First-principles data

* β-trisilicon tetranitride, Rh interstitial (Rh_{i}), charge -2, spin 1/2, about C3h symmetry, nucleus: Si with 4 N at 1.77 to 1.85 Å and 1 Rh at 2.47 Å, 2.47 Å from the atom with the most spin, mean of 3 alike: HSE06 (remark: this charge is never the stable one) net unpaired spin inside the atomic Voronoi polyhedron 0.061 electrons, PAW-sphere s spin population of the atom 0.004 electrons, integrated p spin density inside the atomic PAW sphere 0.016 electrons, d-projected spin magnetization within the atom's PAW sphere 0.010 electrons
* 4H-carborundum, pair made of a H interstitial and Si-site vanadium, 4H polytype, charge +1, spin 1/2, on the quasi-cubic site of Si, about C1 symmetry, nucleus: Si with 4 C at 1.85 to 1.95 Å and 1 V at 2.58 Å, 2.58 Å from the atom with the most spin: DD-PBE0 on HSE06 geometries net unpaired spin inside the atomic Voronoi polyhedron 0.010 electrons
* monoclinic hafnium(IV) oxide, Ag interstitial (Ag_{i}), charge 0, spin 1/2, about C1 symmetry, nucleus: Hf with 7 O at 2.06 to 2.27 Å and 1 Ag at 2.75 Å, 2.75 Å from the atom with the most spin: DD-PBE0 on HSE06 geometries (remark: this charge is never the stable one) net unpaired spin inside the atomic Voronoi polyhedron 0.128 electrons
* baddeleyite (zirconium(IV) oxide), O-site Se (SeO), charge +1, spin 1/2, on the O site with 3 Zr at a mean 2.09 Å, about C1 symmetry, nucleus: Se with 2 O at 2.42 to 2.58 Å and 4 Zr at 2.52 to 2.95 Å, part of the defect and with the most spin: r²SCAN on HSE06 geometries (remark: this charge is never the stable one) net unpaired spin inside the atomic Voronoi polyhedron 0.513 electrons
* zinc-blende GaP (F-43m), Te on P's site next to a vacancy of P, charge +1, spin 1/2, about C1 symmetry, nucleus: P with 4 Ga at 2.35 to 2.43 Å, 5.78 Å from the atom with the most spin: HSE06 (remark: this charge is never the stable one) net unpaired spin inside the atomic Voronoi polyhedron 0.026 electrons, PAW-sphere s spin population of the atom 0.006 electrons, integrated p spin density inside the atomic PAW sphere 0.012 electrons
* cubic yttrium sesquioxide (Ia-3), yttrium–oxygen divacancy (VY–VO), charge 0, spin 1/2, on the Y site with 6 O at a mean 2.28 Å, about C1 symmetry, nucleus: Y with 6 O at 2.21 to 2.36 Å, 2.34 Å from the atom with the most spin: HSE06 (remark: this charge is never the stable one) net unpaired spin inside the atomic Voronoi polyhedron -0.007 electrons, PAW-sphere s spin population of the atom -0.001 electrons, integrated p spin density inside the atomic PAW sphere -0.004 electrons, d-projected spin magnetization within the atom's PAW sphere -0.009 electrons, Nf↑ − Nf↓ in the atom's PAW sphere 0.001 electrons
* carbon (C) (Fd-3m), substitutional Re (ReC), charge +1, spin 1, about Td symmetry, nucleus: C with 4 C at 1.54 Å, 3.57 Å from the atom with the most spin, mean of 6 alike: r²SCAN on HSE06 geometries net unpaired spin inside the atomic Voronoi polyhedron 0.000 electrons
* diamond-cubic Ge (Fd-3m), In on Ge's site next to a vacancy of Ge, at the measured lattice, charge -2, spin 1/2, about C2h symmetry, nucleus: Ge with 4 Ge at 2.45 to 2.48 Å, 4.16 Å from the atom with the most spin, mean of 4 alike: PBEsol on HSE06 geometries (remark: probably depends on the cell's size; sensitive to the k-mesh) net unpaired spin inside the atomic Voronoi polyhedron 0.010 electrons
* zinc-blende SiGe (F-43m), Fe on Si's site, an ordered alloy, charge 0, spin 2, about C3v symmetry, nucleus: Fe with 4 Ge at 2.42 to 2.47 Å, part of the defect and with the most spin: DD-PBE0 on HSE06 geometries net unpaired spin inside the atomic Voronoi polyhedron 3.440 electrons
* alpha-aluminum(III) oxide, Ru interstitial (Ru_{i}), charge +1, spin 1/2, about Ci symmetry, nucleus: O with 4 Al at 1.89 to 2.13 Å and 1 Ru at 2.08 Å, 2.08 Å from the atom with the most spin, mean of 4 alike: r²SCAN on HSE06 geometries net unpaired spin inside the atomic Voronoi polyhedron 0.003 electrons
* rutile tin(IV) oxide (P42/mnm), Sn-site Rh (RhSn), charge 0, spin 1/2, about D2h symmetry, nucleus: Sn with 6 O at 2.05 to 2.10 Å, 3.7 Å from the atom with the most spin, mean of 4 alike: HSE06 net unpaired spin inside the atomic Voronoi polyhedron -0.001 electrons, PAW-sphere s spin population of the atom -0.001 electrons, integrated p spin density inside the atomic PAW sphere -0.001 electrons
* elemental silicon (Si), pair made of substitutional Ga and substitutional Au (GaSi–AuSi), charge 0, spin 1, about C3v symmetry, nucleus: Si with 3 Si at 2.34 to 2.37 Å and 1 Ga at 2.39 Å, 4.01 Å from the atom with the most spin, mean of 3 alike: PBEsol on HSE06 geometries (remark: the ground state is unsure) net unpaired spin inside the atomic Voronoi polyhedron 0.030 electrons
* anatase (titanium(IV) oxide), Ti-site Mn (MnTi), charge -2, spin 5/2, about D2d symmetry, nucleus: O with 2 Ti at 1.86 to 1.87 Å and 1 Mn at 2.19 Å, 2.19 Å from the atom with the most spin, mean of 2 alike: r²SCAN on HSE06 geometries net unpaired spin inside the atomic Voronoi polyhedron 0.051 electrons
* aluminium nitride (AlN), N-site Sb (SbN), charge +2, spin 1, about Cs symmetry, nucleus: Al with 4 N at 1.84 to 1.95 Å and 1 Al at 2.58 Å, 4.68 Å from the atom with the most spin, mean of 2 alike: HSE06 net unpaired spin inside the atomic Voronoi polyhedron 0.010 electrons, PAW-sphere s spin population of the atom 0.001 electrons, integrated p spin density inside the atomic PAW sphere 0.005 electrons, d-projected spin magnetization within the atom's PAW sphere 0.002 electrons
* hafnium zirconate (HfZrO4) (Pc), pair made of a vacancy on the O sublattice and Hf-site La (VO–LaHf), polar orthorhombic phase, Hf and Zr in alternate (001) planes, charge +2, spin 1/2, on the O site with 2 Hf and 1 Zr at a mean 2.11 Å, about C1 symmetry, nucleus: Hf with 7 O at 2.01 to 2.24 Å, 2.2 Å from the atom with the most spin: HSE06 (remark: the defect's images may have set the spin's place) net unpaired spin inside the atomic Voronoi polyhedron -0.018 electrons, PAW-sphere s spin population of the atom -0.001 electrons, integrated p spin density inside the atomic PAW sphere -0.001 electrons, d-projected spin magnetization within the atom's PAW sphere -0.017 electrons
* boron nitride (BN) (F-43m), B-site Co (CoB), charge -1, spin 3/2, about Td symmetry, nucleus: Co with 4 N at 1.82 Å, part of the defect and with the most spin: PBEsol on HSE06 geometries net unpaired spin inside the atomic Voronoi polyhedron 2.081 electrons
* zircon-type hafnium(IV) silicate, pair made of a H interstitial and Si-site Al (H_{i}–Al_{Si}), charge +1, spin 1/2, about C1 symmetry, nucleus: Hf with 8 O at 2.05 to 2.31 Å, 2.2 Å from the atom with the most spin: PBEsol on HSE06 geometries net unpaired spin inside the atomic Voronoi polyhedron -0.007 electrons
* alpha-quartz SiO2 (P3221), B on Si's site next to Hf on Si's site, charge 0, spin 1/2, about C1 symmetry, nucleus: Si with 4 O at 1.61 to 1.63 Å, 3.89 Å from the atom with the most spin: HSE06 net unpaired spin inside the atomic Voronoi polyhedron -0.001 electrons
* hexagonal La2O3 (P-3m1), Ni on La's site, charge +1, spin 2, about Cs symmetry, nucleus: La with 7 O at 2.35 to 2.79 Å, 3.93 Å from the atom with the most spin, mean of 2 alike: r²SCAN on HSE06 geometries (remark: a lower, rearranged state exists) net unpaired spin inside the atomic Voronoi polyhedron 0.006 electrons